Computed values

When NbPd2Pt2 [C2/m] is calculated with r²SCAN, the Vzz(Nb) is 3.17 ×10²¹ V/m², the EFG asymmetry parameter η at the Nb site is 0.94, the Nb quadrupolar coupling constant CQ (absolute value) is 24.5 MHz, the highest pure quadrupole resonance frequency of niobium is 3.78 MHz, the Vzz(Pd) is -3.35 ×10²¹ V/m² and the EFG asymmetry parameter η at the Pd site is 0.68.
When Ag6ZnIn3 [P21/m] is calculated with r²SCAN, the volume is 19 A^3/atom.
When C2H4K2N8O2 [P21/c] is calculated with HSE06, the computed band gap is 5.5 eV.
We ran r²SCAN on Ca3InAl [Cmcm] and found that its real part of the dielectric constant at a wavelength of 633 nm is -8.8 and its imaginary permittivity ε″ at 633 nm is 11.